{"compound": "bixbyite In2O3", "space_group": "Ia-3", "system": "Te on O's site, charge +1, spin 1/2, about C1 symmetry, nucleus: In with 5 O at 2.08 to 2.28 Å and 1 Te at 3.06 Å, 3.06 Å from the atom with the most spin", "method": "r2SCAN on HSE06 geometries", "remark": "this charge is never the stable one; the isotropic part lacks core polarization", "isotropic ¹¹⁵In hyperfine coupling a [MHz]": 565, "axial ¹¹⁵In hyperfine coupling b (A∥ = a + 2b) [MHz]": 23.5}